DFT results

[r2SCAN meta-GGA] Be2KLiP2 [C2/m, No. 12]: volume per atom = 17 A^3/atom